| compound | symmetry | case | functional | remark | mean electron effective mass [electron masses] |
|---|---|---|---|---|---|
| NaNCO | R3m | (0001) biaxial strain, ε = +2.4% | DFT-LDA | - | 0.66 |
| Al$_4$InN$_4$As | I$\bar{4}$ | - | HSE06 hybrid DFT | - | 0.24 |
| Al$_2$CaSe$_2$S$_2$ | P$\bar{4}$ | - | r2SCAN meta-GGA | - | 0.32 |
| InSeS | C2/m | - | rVV10 | - | 0.22 |
| C$_3$H$_5$N$_9$ | P$\bar{1}$ | 3 GPa | r2SCAN+D3(BJ) | - | 1.77 |
| SrMnTeO6 | P312 | - | r2SCAN+rVV10 | - | 1.03 |
| wurtzite-derived Zn$_2$PN$_3$ | - | uniaxial strain ε = +1.2% along [100] | HSE06 hybrid DFT | - | 0.34 |
| tetragonal lead titanium oxide | P4mm | - | HISS | doubtful | 1.06 |